Computed values

Formula  Symmetry  System  Functional  Remark  Result
LaGe5  #71  (103) facet, terminated by LaGe5 over LaGe5  r2SCAN  -  outward displacement of the outermost La atoms relative to the slab centre -0.16 Å
Ca3Tl  #225  (111) facet, terminated by half a layer of Ca over Ca and Tl  r2SCAN  -  work function φ 2.80 eV
TlLuTe2  #166  zirconium substituting for lutetium (ZrLu), under the most favorable growth conditions for the defect  r2SCAN+rVV10 with HSE06 band edges  -  formation energy in the +1 charge state with the Fermi level at the valence band maximum 0.25 eV; formation energy in the 0 charge state with the Fermi level at the valence band maximum 0.47 eV; formation energy in the -1 charge state with the Fermi level at the valence band maximum 1.08 eV
monoclinic HfO2  P21/c  C on O's site next to Nb on Hf's site  HSE06  -  (-/2-) level relative to the valence band maximum 4.97 eV; (-/2-) level's depth below the conduction band minimum 0.71 eV; (2-/3-) level relative to the valence band maximum 5.48 eV; (2-/3-) level's depth below the conduction band minimum 0.21 eV
CaCrNiAs2  #119  -  r2SCAN  -  volume 18.2 Å^3/atom
rutile SnO2  P42/mnm  Ca on Sn's site  HSE06  the host may rearrange around Ca_Sn(+2); shallow levels aren't counted  highest stable charge state q_max 2 e
CuAl(Te1−xSx)2 (x = 0.25)  #122  random mixed crystal  r2SCAN+rVV10  -  average first-neighbour Cu–Te interatomic distance 2.57 Å; average first-neighbour Cu–S interatomic distance 2.36 Å; average first-neighbour Al–Te interatomic distance 2.61 Å; average first-neighbour Al–S interatomic distance 2.32 Å
V2.25Mo0.75B2  #127  random mixed crystal  r2SCAN  -  mixing enthalpy ΔH_mix -32.2 meV atom⁻¹; regular-solution interaction parameter -0.286 eV per shared site; ρ 6.79 g/cm³; excess volume relative to Vegard's law 0.3 %